DFT results

When cubic MnIn30SiAs32 (P-43m, No. 215) is calculated with r2SCAN+rVV10 (remark: the magnetic order is undecided), the max. atomic moment is 4.15 μB, the μ0M is 0.00 T and the energy gain of the FM state over the most stable alternative spin configuration is -2 meV per magnetic atom. When ZrCrGe (Pnma) is calculated with r²SCAN, the max. atomic moment is 2.97 μB, the μ0M is 0.00 T, the spin polarization ratio at the Fermi energy (absolute value) is 0.00 % and the energy gain of the FM state over the most stable alternative spin configuration is -210 meV per magnetic atom. We ran r2SCAN+U on triclinic Tl4Ca8FeTiNb10O39 (P1, No. 1) (remark: the magnetic order is undecided) and found that its max. atomic moment is 3.16 μB, its μ0M is 0.05 T and its energy gain of the FM state over the most stable alternative spin configuration is 0.0 meV per magnetic atom. When orthorhombic Cu2PdPtO4 (Pnnm, No. 58) is calculated with r²SCAN, the max. atomic moment is 0.58 μB, the μ0M is 0.00 T and the energy gain of the FM state over the most stable alternative spin configuration is -41 meV per magnetic atom. When monoclinic Mn5Sc3Ti4O16 (P2/m, No. 10) is calculated with r²SCAN (remark: the magnetic order is undecided), the max. atomic moment is 4.09 μB, the μ0M is 0.07 T, the spin polarization ratio at the Fermi energy (absolute value) is 100 % and the energy gain of the FM state over the most stable alternative spin configuration is -16 meV per magnetic atom. When orthorhombic NiIrWO6 (Cmm2, No. 35) is calculated with r²SCAN, the max. atomic moment is 1.61 μB, the μ0M is 0.00 T and the energy gain of the FM state over the most stable alternative spin configuration is -31 meV per magnetic atom. We ran r2SCAN+rVV10 on orthorhombic KLa4Ti12Bi18 (Fmm2, No. 42) (remark: the magnetic order is undecided) and found that its max. atomic moment is 0.08 μB, its μ0M is 0.01 T and its spin polarization ratio at the Fermi energy (absolute value) is 2 %. When BiCu6O8 (Fm-3m) is calculated with r²SCAN, the max. atomic moment is 0.58 μB, the μ0M is 0.00 T and the energy gain of the FM state over the most stable alternative spin configuration is -62 meV per magnetic atom. When tetragonal KSrCa3Co8GaGe7 (I4mm, No. 107) is calculated with r2SCAN+rVV10 (remark: the magnetic order is undecided), the max. atomic moment is 0.65 μB, the μ0M is 0.00 T, the spin polarization ratio at the Fermi energy (absolute value) is 0.00 % and the energy gain of the FM state over the most stable alternative spin configuration is -2 meV per magnetic atom. We ran r²SCAN on tetragonal Zr2Co5GeB2 (P4/mbm, No. 127) and found that its max. atomic moment is 0.85 μB, its μ0M is 0.00 T, its spin polarization ratio at the Fermi energy (absolute value) is 0.00 % and its energy gain of the FM state over the most stable alternative spin configuration is -14 meV per magnetic atom. We ran r2SCAN+U on Ni19FeO20 (C2/m) and found that its max. atomic moment is 3.41 μB, its μ0M is 0.00 T and its energy gain of the FM state over the most stable alternative spin configuration is -106.1 meV per magnetic atom. We ran r²SCAN on tetragonal CaY2V2Si3O12 (I41/acd, No. 142) and found that its max. atomic moment is 2.18 μB, its μ0M is 0.00 T and its energy gain of the FM state over the most stable alternative spin configuration is -10 meV per magnetic atom.